First-principles data

Within HSE06 with spin–orbit coupling, electrons in Na3Ir(NO2)6 (R-3m) (remark: The electrons are so heavy that they may hop rather than move in bands, which the calculation assumes) is found to have a thermoelectric power (TEP) at 300 K with doping of 1e+18 per cubic centimetre of -778 uV/K, a thermoelectric power (TEP) at 300 K with doping of 1e+19 per cubic centimetre of -580 uV/K, a thermoelectric power (TEP) at 300 K with doping of 1e+20 per cubic centimetre of -381 uV/K and a thermoelectric power (TEP) at 300 K with doping of 1e+21 per cubic centimetre of -179 uV/K.